Formula	Symmetry	Theory	Remark	E$_{form}$ [eV/atom]
Cu3InFe2S6	C2	DFT (r2SCAN)	not the ground state; doubtful: it includes the strain energy of another functional's geometry	-0.5